Calculated properties

compound & symmetry & system & theory & V/N [A^3/atom] \\
\hline
In$_2$Sr$_4$N & I4$_1$/amd, No. 141 & - & DFT-PBEsol & 29.1 \\
Ga4AlInN6 & Cmmm & -0.8% uniaxial strain along [001] & HISS & 9.5 \\